## the reaction Rh(CH3)(CO)2* + H* → Rh(CO)2* + CH4* on Rh(111)
harmonic transition-state theory on RPBE//rev-vdW-DF2 results
log10 of the forward rate constant in s⁻¹ (200 °C, per site at unit coverages): 7.5
log10 of the forward rate constant in s⁻¹ (300 °C, per site at unit coverages): 8.7
log10 of the forward rate constant in s⁻¹ (400 °C, per site at unit coverages): 9.6
log10 of the backward rate constant in s⁻¹ (300 °C, per site at unit coverages): 3.9

## elementary step CH3C(CH2)NC(CH3)N* → CH3C(CH)NC(CH3)N* + H* at the Al/Ni-terminated (110) surface of NiAl
harmonic transition-state theory on r2SCAN+rVV10//rev-vdW-DF2 results
remark: the same calculation in rev-vdW-DF2 missed its lab check on barriers
log10 of the forward rate constant in s⁻¹ (200 °C): 7.5
log10 of the forward rate constant in s⁻¹ (300 °C): 8.2
log10 of the forward rate constant in s⁻¹ (400 °C): 8.8
log10 of the backward rate constant in s⁻¹ (300 °C, per site at unit coverages): 6.2